{"compound": "HfN4Y2Zr", "space_group": "P2/m", "method": "r²SCAN", "bulk modulus [GPa]": 220}
{"compound": "Ga2InMg6", "space_group": "Immm", "method": "r²SCAN", "permittivity at 633 nm (ε1)": -21, "permittivity at 633 nm (ε2)": 25}
{"compound": "CuZn5", "space_group": "Pmma", "method": "r²SCAN", "colour CIELAB (L*)": 87, "colour CIELAB (a*)": -1, "colour CIELAB (b*)": -3, "colour CIELAB (C*)": 3}
{"compound": "KNpGeBr6", "space_group": "P-31c", "method": "r²SCAN+rVV10", "formation energy [eV/atom]": -1.46}
{"compound": "AuCo2Zr6", "space_group": "Immm", "method": "r²SCAN", "volume [Å³/atom]": 19.6}
{"compound": "CaCl6Fr2Sn", "space_group": "Fm-3m", "method": "r²SCAN+rVV10", "highest NQR line (Cl) [MHz]": 5.94}
{"compound": "C3NNb6", "space_group": "R3", "method": "r²SCAN", "states at the Fermi level per eV per atom of its element (Nb 4d)": 0.77, "states at the Fermi level per eV per atom of its element (C 2p)": 0.18, "states at the Fermi level per eV per atom of its element (N 2p)": 0.16}
{"compound": "Ti3Tc2Ag", "space_group": "P4/mmm", "method": "r²SCAN", "resistivity times mean free path along worst axis [×10⁻¹⁶ Ω m²]": 12.7}
{"compound": "GaNi4Ti", "space_group": "C2/m", "method": "r²SCAN", "permittivity at 633 nm (ε1)": 7.2, "permittivity at 633 nm (ε2)": 21}
{"compound": "CuVS2", "space_group": "P63/mmc", "method": "r²SCAN shifted to the HSE06 gap", "calculated onset above band gap [eV]": 0.01, "onset of direct absorption at 10 per μm [eV]": 1.07, "direct absorption at 589 nm [per μm]": 32, "efficiency of an ideal solar cell 0.5 μm thick by direct absorption [%]": 19.2}
{"compound": "GeK2MnTe4", "space_group": "I-42m", "method": "r²SCAN+rVV10", "electron effective mass [m_e]": 0.39}
{"compound": "Y2Pt6Sn", "space_group": "C2/m", "method": "r²SCAN", "width of hyperbolic range [eV]": 0.00, "mean interband ε2 from 800 to 2500 nm": 36}